DFT results

crystal	space group	system	theory	remark	result
sphalerite (ZnS)	-	point defect Hᵢ, overall spin moment 0 μB when the defect charge is +1, 1 μB when it is 0	HSE06	a lower electronic state was found; one charge is never the lowest (negative U); one vibration describes it poorly; from an extrapolated curve; such values missed their lab check	Huang–Rhys factor in charge state 0, starting from the geometry of charge state +1 50
HfZrO4	Pc	F on O's site next to interstitial H, on the O site with 1 Hf + 2 Zr neighbours at a mean 2.11 Å, net spin 1 μB at charge -1 and 0 μB at charge -2	r²SCAN	one charge is never the lowest (negative U); one vibration describes it poorly; such values missed their lab check	Huang–Rhys factor in charge state -1, starting from the geometry of charge state -2 34; effective vibrational energy ħΩ of the charge -1 state along the -1/-2 configuration coordinate 30 meV; effective vibrational energy ħΩ of the charge -2 state along the -1/-2 configuration coordinate 29 meV
β-Ga₂O₃	-	point defect Au_{Ga}, at the Ga site with 6 O neighbors (average distance 2.00 Å), spin moment 1 μB in the -1 charge state and 0 μB in the -2 charge state	r²SCAN	it has rearranged away from the named sites; one vibration describes it poorly; from an extrapolated curve; such values missed their lab check	Huang–Rhys factor in charge state -2, starting from the geometry of charge state -1 110
wurtzite AlN	P63mc	P on N's site, net spin 0 μB at charge +4 and 1 μB at charge +3	DD-r2SCAN	it has rearranged away from the named sites; the same atoms are lower as another defect; a lower electronic state was found; an unsure charge correction; one vibration describes it poorly; such values missed their lab check	Huang–Rhys factor in charge state +4, starting from the geometry of charge state +3 26; effective vibrational energy ħΩ of the charge +4 state along the +4/+3 configuration coordinate 49 meV; Huang–Rhys factor in charge state +3, starting from the geometry of charge state +4 69; effective vibrational energy ħΩ of the charge +3 state along the +4/+3 configuration coordinate 38 meV; emission FWHM at 0 K for electron capture in charge state +4 0.55 eV
A-type La₂O₃	-	point defect N_{O}, total spin moment of 0 μB in the +1 charge state and 1 μB in the 0 charge state, with a metastable structure in the +1 charge state	DD-r2SCAN	one charge is never the lowest (negative U); a lower electronic state was found; one vibration describes it poorly; such values missed their lab check	Huang–Rhys factor in charge state +1, starting from the geometry of charge state 0 48; effective vibrational energy ħΩ of the charge +1 state along the +1/0 configuration coordinate 48 meV; Huang–Rhys factor in charge state 0, starting from the geometry of charge state +1 120; effective vibrational energy ħΩ of the charge 0 state along the +1/0 configuration coordinate 32 meV
4H-SiC	-	nearest-neighbor Mg_{Si}–Fᵢ pair, at the k site of Si, total magnetic moment 1 μ_B for q = 0 and 0 μ_B for q = -1	DD-r2SCAN	one vibration describes it poorly; such values missed their lab check	Huang–Rhys factor in charge state 0, starting from the geometry of charge state -1 13; effective vibrational energy ħΩ of the charge 0 state along the 0/-1 configuration coordinate 31 meV; Huang–Rhys factor in charge state -1, starting from the geometry of charge state 0 17; effective vibrational energy ħΩ of the charge -1 state along the 0/-1 configuration coordinate 26 meV; emission FWHM at 0 K for electron capture in charge state 0 0.32 eV
alpha-quartz SiO₂	#154	nearest-neighbor P_{Si}–Oᵢ pair, total spin moment of 0 μB in the +1 charge state and 1 μB in the 0 charge state, with a metastable structure in the 0 charge state	HSE06	a lower electronic state was found; one vibration describes it poorly; from an extrapolated curve; such values missed their lab check	Huang–Rhys factor in charge state 0, starting from the geometry of charge state +1 130
wurtzite GaN	#186	nearest-neighbor As_{N}–Nᵢ pair, overall spin moment 0 μB when the defect charge is +3, 1 μB when it is +2	DD-r2SCAN	it has rearranged away from the named sites; one charge is never the lowest (negative U); one vibration describes it poorly; such values missed their lab check	Huang–Rhys factor in charge state +3, starting from the geometry of charge state +2 57; effective vibrational energy ħΩ of the charge +3 state along the +3/+2 configuration coordinate 27 meV; effective vibrational energy ħΩ of the charge +2 state along the +3/+2 configuration coordinate 16 meV
baddeleyite-type HfO₂	-	nearest-neighbor Si_{Hf}–Si_{Hf} pair, overall spin moment 0 μB when the defect charge is 0, 1 μB when it is -1	r²SCAN	one charge is never the lowest (negative U); one vibration describes it poorly; such values missed their lab check	Huang–Rhys factor in charge state 0, starting from the geometry of charge state -1 49; effective vibrational energy ħΩ of the charge 0 state along the 0/-1 configuration coordinate 45 meV; effective vibrational energy ħΩ of the charge -1 state along the 0/-1 configuration coordinate 30 meV
α-Al2O3	R-3c	F on O's site, net spin 1 μB at charge 0 and 0 μB at charge -1	HSE06	one charge is never the lowest (negative U); it has rearranged away from the named sites; one vibration describes it poorly; such values missed their lab check	Huang–Rhys factor in charge state 0, starting from the geometry of charge state -1 69; effective vibrational energy ħΩ of the charge 0 state along the 0/-1 configuration coordinate 35 meV; effective vibrational energy ħΩ of the charge -1 state along the 0/-1 configuration coordinate 37 meV; full width at half maximum of the emission band at 0 K for hole capture at charge -1 0.73 eV
diamond-cubic Ge	Fd-3m	S on Ge's site next to Sn on Ge's site, net spin 1 μB at charge +1 and 0 μB at charge 0	HISS	it has rearranged away from the named sites; one vibration describes it poorly; such values missed their lab check	Huang–Rhys factor in charge state +1, starting from the geometry of charge state 0 43; effective vibrational energy ħΩ of the charge +1 state along the +1/0 configuration coordinate 14 meV; Huang–Rhys factor in charge state 0, starting from the geometry of charge state +1 16; effective vibrational energy ħΩ of the charge 0 state along the +1/0 configuration coordinate 15 meV
zincblende ZnTe	-	point defect Vac_{Te}, overall spin moment 0 μB when the defect charge is +2, 1 μB when it is +1	HISS	one charge is never the lowest (negative U); one vibration describes it poorly; such values missed their lab check	Huang–Rhys factor in charge state +2, starting from the geometry of charge state +1 96; effective vibrational energy ħΩ of the charge +2 state along the +2/+1 configuration coordinate 10 meV; Huang–Rhys factor in charge state +1, starting from the geometry of charge state +2 53; effective vibrational energy ħΩ of the charge +1 state along the +2/+1 configuration coordinate 10 meV; emission FWHM at 0 K for electron capture in charge state +2 0.10 eV; full width at half maximum of the emission band at 0 K for hole capture at charge +1 0.25 eV
HfSiO4	I41/amd	Sb on Hf's site, net spin 1 μB at charge -2 and 0 μB at charge -3	DD-r2SCAN	one charge is never the lowest (negative U); a lower electronic state was found; one vibration describes it poorly; such values missed their lab check	Huang–Rhys factor in charge state -2, starting from the geometry of charge state -3 87; effective vibrational energy ħΩ of the charge -2 state along the -2/-3 configuration coordinate 31 meV; Huang–Rhys factor in charge state -3, starting from the geometry of charge state -2 29; effective vibrational energy ħΩ of the charge -3 state along the -2/-3 configuration coordinate 50 meV; full width at half maximum of the emission band at 0 K for hole capture at charge -3 0.47 eV
c-Si	-	nearest-neighbor As_{Si}–Clᵢ pair, total spin moment of 1 μB in the +1 charge state and 0 μB in the 0 charge state, with a metastable structure in the 0 charge state	DD-r2SCAN	one charge is never the lowest (negative U); one vibration describes it poorly; such values missed their lab check	Huang–Rhys factor in charge state +1, starting from the geometry of charge state 0 18; effective vibrational energy ħΩ of the charge +1 state along the +1/0 configuration coordinate 17 meV; Huang–Rhys factor in charge state 0, starting from the geometry of charge state +1 12; effective vibrational energy ħΩ of the charge 0 state along the +1/0 configuration coordinate 16 meV; emission FWHM at 0 K for electron capture in charge state +1 0.03 eV; full width at half maximum of the emission band at 0 K for hole capture at charge 0 0.06 eV